We ran DD-PBE0 on HSE06 geometries on the complex formed by Mg on the B site and O on the N site (Mg(B)–O(N)) in h-BN (measured cell parameters, net charge -1, electron spin 1/2, defect symmetry close to Cs) and found that its summed spin population Σρ(B) is 0.61 electrons, its summed spin population Σρ(Mg) is 0.17 electrons, its summed spin population Σρ(N) is 0.18 electrons and its summed spin population Σρ(O) is 0.04 electrons.
When the complex formed by B on the C site and Mg on the Si site (B(C)–Mg(Si)) in 4H-CSi (4H, charge -2, S = 1/2, quasi-cubic C and Si sites, approx. C_3v symmetry) is calculated with r²SCAN on HSE06 geometries, the summed spin population Σρ(B) is 0.53 electrons, the summed spin population Σρ(C) is 0.25 electrons, the summed spin population Σρ(Mg) is 0.11 electrons and the summed spin population Σρ(Si) is 0.11 electrons.
When the complex formed by B on the Ga site and Mn on the Ga site (B(Ga)–Mn(Ga)) in wurtzite GaN (No. 186) (charge state +2, S = 1, approximately Cs symmetry) is calculated with PBEsol on HSE06 geometries, the summed spin population Σρ(B) is 0.00 electrons, the summed spin population Σρ(Ga) is 0.12 electrons, the summed spin population Σρ(Mn) is 1.74 electrons and the summed spin population Σρ(N) is 0.14 electrons.
When B on Si's site next to O on N's site in Si2N2O (Cmc21) (charge +1, spin 1/2, about C1 symmetry) is calculated with r²SCAN on HSE06 geometries, the summed spin population Σρ(B) is -0.01 electrons, the summed spin population Σρ(N) is 0.92 electrons, the summed spin population Σρ(O) is 0.11 electrons and the summed spin population Σρ(Si) is -0.02 electrons.
We ran DD-PBE0 on HSE06 geometries on the complex formed by B on the Si site and B on the Si site (B(Si)–B(Si)) in zircon-type HfO₄Si (charge state -1, total spin 1/2, approximate point group C1) (remark: this charge is never the stable one) and found that its summed spin population Σρ(B) is -0.01 electrons, its summed spin population Σρ(Hf) is -0.02 electrons, its summed spin population Σρ(O) is 1.03 electrons and its summed spin population Σρ(Si) is 0.00 electrons.